Calculated properties

sapphire (Al2O3), aluminum-site lanthanum next to aluminum-site zinc, charge 0, spin 1/2, about C1 symmetry
functional: hybrid DFT (HSE06)
spin population summed over all Al atoms: -0.01 electrons
spin population summed over all La atoms: 0.03 electrons
spin population summed over all O atoms: 0.99 electrons
spin population summed over all Zn atoms: 0.00 electrons

wurtzite AlN, aluminum-site lithium next to aluminum-site zinc, charge -1, spin 1, about Cs symmetry
functional: r2SCAN on HSE06 geometries
spin population summed over all Al atoms: 0.00 electrons
spin population summed over all Li atoms: 0.06 electrons
spin population summed over all N atoms: 1.91 electrons
spin population summed over all Zn atoms: 0.03 electrons